First-principles data

Within LC-ωPBE-D3(BJ)/SMD//B3LYP-D4, the breaking of the Si-O bond in a cluster model of SiO2, Si(OH)3-OSiH3, on reaction with H2PO4⁻ in the aqueous phase (associative pathway, 3 additional explicit waters, etchant concentration 1 mol/L) (remark: this method missed its lab check; in ωB97M-V/SMD it lies below a neighboring minimum, so is no barrier from that side) is found to have a G(TS3, Si-O breaking) − ΣG(isolated reactants) at 25 °C of 64.2 kJ/mol. Within PBE0-D3(BJ)/SMD//B3LYP-D4, the aqueous cleavage of the Si-N bond of Si(NH2)2-NH in the ring Si(NH2)2NH(SiH2NH) (a cluster model of silicon nitride) by F⁻ (associative pathway, 3 additional explicit waters, etchant concentration 1 mol/L) (remark: this method missed its lab check; in ωB97M-V/SMD it lies below a neighboring minimum, so is no barrier from that side) is found to have a Gibbs energy ΔG at 25 °C of transition state 3 (silicon–nitrogen bond cleavage accompanied by hydrogen transfer) referenced to infinitely separated reactants of 16.7 kJ/mol. the aqueous cleavage of the Sn-O bond of Sn(OH)3-OSi(OH)3 (a cluster model of a silicate of Sn) by H3PO4 (3 further explicit waters, etchant at 1 mol/L, a path on which the metal first binds the new group) was studied in ωB97M-V/SMD//B3LYP-D4 (remark: this method missed its lab check; the vibrations don't confirm a saddle; includes the metal's uptake of water; the metal may hold too few waters; forms with a further bridge, which can be much lower, were left out), where its G(TS3, Sn-O breaking) − ΣG(isolated reactants) at 25 °C equals -19.4 kJ/mol. the aqueous cleavage of the Si-O bond of Si(OH)2(O⁻)-OSiH3 (a cluster model of SiO2 in an alkali) by HF with H3O⁺ (associative route in 1 M pre-associated etchant with 3 extra explicit solvent waters) was studied in PBE0-D3(BJ)/SMD//B3LYP-D4 (remark: this method missed its lab check; in ωB97M-V/SMD it lies below a neighboring minimum, so is no barrier from that side), where its G(TS3, Si-O breaking) − ΣG(isolated reactants) at 25 °C equals -49.5 kJ/mol. NH4⁺-assisted Si–O cleavage by aqueous HF2⁻ in the Si(OH)F2-OSiH3 model of SiO2 (associative route in 1 M pre-associated etchant with 3 extra explicit solvent waters) was studied in ωB97M-V/C-PCM//B3LYP-D4 (remark: this method missed its lab check; in ωB97M-V/SMD it lies below a neighboring minimum, so is no barrier from that side), where its G_rel of the 3rd TS (2 H transfers, T = 25 °C, separated reactants as reference) equals 16.4 kJ/mol and its ΔG(isolated reactants → H-transfer TS4) at 25 °C equals 12.0 kJ/mol. Within ωB97M-V/SMD//B3LYP-D4, Ge–Ge oxidation by H2O2(aq) in the GeF3-GeH3 cluster model of Ge (1 M etchant, +3 explicit H2O, multi-step oxidation) (remark: this method missed its lab check; no saddle was found, so a constrained structure stands in for it) is found to have a Gibbs energy ΔG at 25 °C of transition state 3 (germanium–oxygen bond cleavage accompanied by hydrogen transfer) referenced to infinitely separated reactants of 46.4 kJ/mol. Within r²SCAN-D4/SMD//B3LYP-D4, the aqueous cleavage of the Si-O bond of Si(C3H7)(OH)2-OSiH3 (a cluster model of a low-k film or a silane's monolayer) by HF with H3O⁺ (3 further explicit waters, etchant at 1 mol/L, its parts already together, associative path) (remark: this method missed its lab check; in ωB97M-V/SMD it lies below a neighboring minimum, so is no barrier from that side) is found to have a G(TS3, Si-O breaking) − ΣG(isolated reactants) at 25 °C of 53.0 kJ/mol. Within r²SCAN-D4/SMD//B3LYP-D4, Si–N bond cleavage in Si(OH)3-NHSiH3 (a silicon nitride cluster model) by HF2⁻ with NH4⁺ in aqueous solution (associative route in 1 M pre-associated etchant with 3 extra explicit solvent waters) (remark: this method missed its lab check; in ωB97M-V/SMD it lies below a neighboring minimum, so is no barrier from that side) is found to have a G(TS3, Si-N breaking) − ΣG(isolated reactants) at 25 °C of -12.4 kJ/mol. Within ωB97M-V/SMD//B3LYP-D4, the aqueous cleavage of the Si-Si bond of Si(SiH3)2(OH)-SiH3 (a cluster model of silicon) by water (6 further explicit waters, in pure water, associative path) (remark: this method missed its lab check; in ωB97M-V/SMD it lies below a neighboring minimum, so is no barrier from that side) is found to have a free energy of the H-transfer transition state TS3 relative to the isolated reactants at 25 °C of 84.2 kJ/mol. Within LC-ωPBE-D3(BJ)/SMD//B3LYP-D4, the aqueous cleavage of the Ge-Ge bond of Ge(OH)2-Ge on an edge of a ten-atom cage cut from germanium and capped with H, as on a (100) face (a cluster model of germanium) by HF (associative pathway, 3 additional explicit waters, etchant concentration 1 mol/L) (remark: this method missed its lab check; in ωB97M-V/SMD it lies below a neighboring minimum, so is no barrier from that side) is found to have a free energy of the H-transfer transition state TS3 relative to the isolated reactants at 25 °C of 143.2 kJ/mol and a ΔG(isolated reactants → H-transfer TS4) at 25 °C of 137.7 kJ/mol. HF-mediated Ga–O bond scission in [Ga(OH)3–OSi(OH)3]⁻ (Ga silicate cluster model) in water (plus 3 explicit H2O, etchant conc. 1 M, route beginning with attachment of the incoming group to the metal) was studied in LC-ωPBE-D3(BJ)/SMD//B3LYP-D4 (remark: this method missed its lab check; in ωB97M-V/SMD it lies below a neighboring minimum, so is no barrier from that side; includes the metal's uptake of water; the metal may hold too few waters; forms with a further bridge, which can be much lower, were left out), where its G(TS3, Ga-O breaking) − ΣG(isolated reactants) at 25 °C equals 9.5 kJ/mol. Within LC-ωPBE-D3(BJ)/SMD//B3LYP-D4, aqueous Si–N bond cleavage in Si(NHSiH3)3-NH2 (Si3N4 cluster model) by H2O with the assistance of NH3 (associative pathway, 3 additional explicit waters, etchant concentration 1 mol/L) (remark: this method missed its lab check; in ωB97M-V/SMD it lies below a neighboring minimum, so is no barrier from that side) is found to have a G(TS3, Si-N breaking) − ΣG(isolated reactants) at 25 °C of 11.5 kJ/mol. Within r²SCAN-D4/SMD//B3LYP-D4, the aqueous cleavage of the B-N bond of B(OH)2-NHBH2 (a cluster model of boron nitride) by HF2⁻ (associative pathway, 3 additional explicit waters, etchant concentration 1 mol/L) (remark: this method missed its lab check; in ωB97M-V/SMD it lies below a neighboring minimum, so is no barrier from that side) is found to have a G(TS3, B-N breaking) − ΣG(isolated reactants) at 25 °C of 50.4 kJ/mol. Within ωB97M-V/C-PCM//B3LYP-D4, the combined attack of HF and H3O⁺ on a SiF3-OSi(OH)F2 cluster representing SiO2 with Si–O bond rupture in aqueous medium (associative route in 1 M pre-associated etchant with 3 extra explicit solvent waters) (remark: this method missed its lab check; in ωB97M-V/SMD it lies below a neighboring minimum, so is no barrier from that side) is found to have a free energy of the H-transfer transition state TS3 relative to the isolated reactants at 25 °C of 49.9 kJ/mol and a ΔG(isolated reactants → Si–O cleavage TS4) at 25 °C of 49.4 kJ/mol. the Si(NHSiH3)(OSiH3)(OH)-NHSiH3 + OH⁻ reaction in water (Si–N cleavage, silicon oxynitride cluster model) (associative pathway, 3 additional explicit waters, etchant concentration 1 mol/L) was studied in LC-ωPBE-D3(BJ)/SMD//B3LYP-D4 (remark: this method missed its lab check; in ωB97M-V/SMD it lies below a neighboring minimum, so is no barrier from that side), where its G(TS3, Si-N breaking) − ΣG(isolated reactants) at 25 °C equals 38.6 kJ/mol. the aqueous cleavage of the Ge-Si bond of Ge(SiH3)(OH)2-SiH3 (a cluster model of SiGe) by water (helped by F⁻) (3 further explicit waters, etchant at 1 mol/L, associative path) was studied in ωB97M-V/C-PCM//B3LYP-D4 (remark: this method missed its lab check; in ωB97M-V/SMD it lies below a neighboring minimum, so is no barrier from that side), where its G_rel of the 3rd TS (2 H transfers, T = 25 °C, separated reactants as reference) equals 116.0 kJ/mol. the combined attack of HF(aq) and H3O⁺(aq) that cleaves the Si–N bond in silicon nitride modeled as the cluster Si(NH2)3-NHSi(OH)3 (associative route in 1 M pre-associated etchant with 3 extra explicit solvent waters) was studied in PBE0-D3(BJ)/SMD//B3LYP-D4 (remark: this method missed its lab check; in ωB97M-V/SMD it lies below a neighboring minimum, so is no barrier from that side), where its free energy of the H-transfer transition state TS3 relative to the isolated reactants at 25 °C equals -78.8 kJ/mol, its ΔG(isolated reactants → H-transfer TS4) at 25 °C equals -95.9 kJ/mol and its Gibbs energy of the seventh transition state relative to the separated reactants (H transfer, 25 °C) equals -134.9 kJ/mol. Zr–N bond cleavage in Zr(OH)3-NHZr(OH)3 (a cluster model of an oxidized zirconium nitride surface) by HF2⁻ in aqueous solution (plus 3 explicit H2O, etchant conc. 1 M, route beginning with attachment of the incoming group to the metal) was studied in PBE0-D3(BJ)/SMD//B3LYP-D4 (remark: this method missed its lab check; no saddle was found, so a constrained structure stands in for it; includes the metal's uptake of water; the metal may hold too few waters; forms with a further bridge, which can be much lower, were left out), where its G(TS3, Zr-N breaking) − ΣG(isolated reactants) at 25 °C equals -122.4 kJ/mol. the aqueous cleavage of the Sn-O bond of Sn(OH)3-OZn(OH)(H2O)2 (a cluster model of an oxide of In, Ga, Zn or Sn, such as IGZO or ITO) by HF with H3O⁺ (route starting with metal binding of the new group, in 1 M pre-associated etchant with 3 extra explicit solvent waters) was studied in ωB97M-V/C-PCM//B3LYP-D4 (remark: this method missed its lab check; in ωB97M-V/SMD it lies below a neighboring minimum, so is no barrier from that side; includes the metal's uptake of water; the metal may hold too few waters; forms with a further bridge, which can be much lower, were left out), where its G(TS3, Sn-O breaking) − ΣG(isolated reactants) at 25 °C equals -167.5 kJ/mol. the reaction of HCl with GeF3–OSiH3 (model compound for oxidized SiGe) that cleaves the Ge–O linkage in aqueous solution (associative route in 1 M pre-associated etchant with 3 extra explicit solvent waters) was studied in ωB97M-V/C-PCM//B3LYP-D4 (remark: this method missed its lab check; in ωB97M-V/SMD it lies below a neighboring minimum, so is no barrier from that side), where its free energy of the H-transfer transition state TS3 relative to the isolated reactants at 25 °C equals -38.5 kJ/mol and its ΔG(isolated reactants → H-transfer TS4) at 25 °C equals -17.2 kJ/mol. the combined attack of H3PO4 and H3O⁺ on a Si(OSiH3)2(OH)-OSiH3 cluster representing SiO2 with Si–O bond rupture in aqueous medium (associative route in 1 M pre-associated etchant with 3 extra explicit solvent waters) was studied in ωB97M-V/SMD//B3LYP-D4 (remark: this method missed its lab check; in ωB97M-V/SMD it lies below a neighboring minimum, so is no barrier from that side), where its G(TS3, Si-O breaking) − ΣG(isolated reactants) at 25 °C equals 60.7 kJ/mol. HF-mediated Si–O bond scission in the SiO2 model cluster Si(OH)3-OSiH3 in water (associative pathway, 6 additional explicit waters, etchant concentration 1 mol/L) was studied in ωB97M-V/SMD//B3LYP-D4 (remark: this method missed its lab check; in ωB97M-V/SMD it lies below a neighboring minimum, so is no barrier from that side), where its G(TS3, Si-O breaking) − ΣG(isolated reactants) at 25 °C equals 37.0 kJ/mol. Within r²SCAN-D4/SMD//B3LYP-D4, the aqueous cleavage of the Ga-O bond of Ga(OH)2(H2O)-OIn(OH)2(H2O) (a cluster model of an oxide of In, Ga, Zn or Sn, such as IGZO or ITO) by HF2⁻ (3 further explicit waters, etchant at 1 mol/L, a path on which the metal first binds the new group) (remark: this method missed its lab check; no saddle was found, so a constrained structure stands in for it; includes the metal's uptake of water; the metal may hold too few waters; forms with a further bridge, which can be much lower, were left out) is found to have a G(TS3, Ga-O breaking) − ΣG(isolated reactants) at 25 °C of -43.2 kJ/mol. the combined attack of HF(aq) and H3O⁺(aq) that cleaves the Si–N bond in silicon nitride modeled as the cluster SiF3-NHSiH3 (associative route in 1 M pre-associated etchant with 3 extra explicit solvent waters) was studied in DLPNO-CCSD(T)/CBS//B3LYP-D4 plus ωB97M-V/SMD solvation (remark: this method missed its lab check; no saddle was found, so a constrained structure stands in for it), where its G(TS3, Si-N breaking) − ΣG(isolated reactants) at 25 °C equals 1.6 kJ/mol.